DFT results

crystal	system	method	remark	result
Sn on Ni's site in amorphous Ni50Zr50	mean over sites	r2SCAN	not checked against measurements; a learned potential made the glass; some hops differ from the host atom's; only 2 sites gave a value; sites were chosen for an easy hop of the host's atom	binding energy to a neighbouring Ni vacancy (positive if they attract) 0.45 eV
Li on Ni's site in amorphous Ni50Ta50	mean over sites	PBEsol on r2SCAN geometries	not checked against measurements; a learned potential made the glass; only 2 sites gave a value; sites were chosen for an easy hop of the host's atom	binding energy to a neighbouring Ni vacancy (positive if they attract) -0.22 eV
Be on Ni's site in amorphous Ni50Zr50	mean over sites	PBEsol on r2SCAN geometries	not checked against measurements; a learned potential made the glass; only 2 sites gave a value; sites were chosen for an easy hop of the host's atom	binding energy to a neighbouring Ni vacancy (positive if they attract) -0.06 eV; barrier to hop into a neighbouring Ni vacancy 0.50 eV